Crystal, Space group, Case, Method, Remark, Result
CrMo₄W₄, Fmmm, -, vdW-DF2, doubtful: it includes the strain energy of another functional's geometry, ΔHf 0.10 eV atom⁻¹
Al₄As₃InSb₂, C2, "(100) surface plane, 4.7 Å thick layer", MVS, -, electron affinity χ 4.65 eV
Ag₂K₂S₄Zr, C2, "neutral S vacancy, 36-atom supercell", DFT-PBEsol, -, calculated largest energy gap near the Fermi level 1.973 eV; calculated energy of the lowest unoccupied state relative to the highest occupied state 1.973 eV
Co₃Si, Pmmn, -, DFT-HSE06, doubtful: it includes the strain energy of another functional's geometry, ΔHf -0.14 eV atom⁻¹
GeSi₅V₃, C2, -, DFT-PBEsol, -, D(E) averaged from about 0.4 eV below to about 0.4 eV above EF 0.480 states/eV per atom; mixing energy relative to VSi₂ and VGe₂ in the P6422 structure 15.14 meV per atom
SbAt3, R-3, "sheet, 3 layers", HSE06+D3(BJ), -, CBM effective mass 0.23 m_e
Ca₂GaPd₃, R3̄m, "neutral Ga vacancy, pure-element reservoirs, 24-atom supercell", DFT-r2SCAN, -, energy of formation 2.36 eV
B₆Y, Pm3̄m, "Re-on-Y substitution, 1-in-8 replacement", r2SCAN+SOC, -, D(E) averaged from about 0.4 eV below to about 0.4 eV above EF 0.121 states/eV per atom
Ag₄GeSe₂SiTe₄, Cm, -, DFT-PBEsol, -, mixing energy relative to Ag₂GeSeTe₂ and Ag₂SiSeTe₂ in the Cmc21 structure -1.154 meV per atom
Ir2Ni, Pnma, "(001) surface, 11.8 Å film", DFT-HSE06, -, D(E) averaged from about 0.2 eV below to about 0.2 eV above EF 0.998 states/eV per atom
LaZnAl, Pnma, "neutral Al-on-Zn antisite, 24-atom cell", DFT-r2SCAN, -, average outward breathing displacement of the defect's nearest neighbours 0.020 Å; largest host-atom relaxation distance 0.053 Å
BaMgO₇Te₂, Ama2, "Bi-on-Te substitution (4-fold site), 1-in-12 replacement", DFT-HSE06, -, calculated largest energy gap near the Fermi level 2.564 eV; calculated energy of the lowest unoccupied state relative to the highest occupied state 1.344 eV; M_tot per cell 1 Bohr magnetons; max. atomic spin moment ms 0.179 Bohr magnetons